gaseous NbEt4, name: tetraethylniobium by ωB97M-V//ωB97X-D3(BJ) (remark: not checked against measurements) => adiabatic electron affinity (rearranged anion) 0.69 eV
gaseous AuCl2, name: gold dichloride by ωB97M-V//ωB97X-D3(BJ) => electron affinity E(optimized neutral) − E(optimized anion) 4.55 eV
gaseous W(CO)3, name: tricarbonyltungsten by CCSD(T)//ωB97X-D3(BJ) => electron affinity E(optimized neutral) − E(optimized anion) 1.88 eV
gaseous AlH2(NiPr2), name: (diisopropylamido)dihydridoaluminium by CCSD(T)//ωB97X-D3(BJ) (remark: not checked against measurements; the ion is at best metastable) => electron affinity E(optimized neutral) − E(optimized anion) -0.02 eV, first VDE of the corresponding monoanion 0.63 eV
gaseous Fe(C4H6)(CO), name: (butadiene)(carbonyl)iron by CCSD(T)//ωB97X-D3(BJ) (remark: not checked against measurements; spin-contaminated) => electron affinity E(optimized neutral) − E(optimized anion) 0.86 eV, first VDE of the corresponding monoanion 1.66 eV
gaseous Mo(NH3), name: amminemolybdenum by CCSD(T)//ωB97X-D3(BJ) (remark: not checked against measurements; a ground state's spin is unsure) => AEA to a weakly bound anionic complex of fragments 0.65 eV
gaseous Pt(hfac), name: (hexafluoroacetylacetonato)platinum by ωB97M-V//ωB97X-D3(BJ) (remark: not checked against measurements; a ground state's spin is unsure) => electron affinity E(optimized neutral) − E(optimized anion) 1.94 eV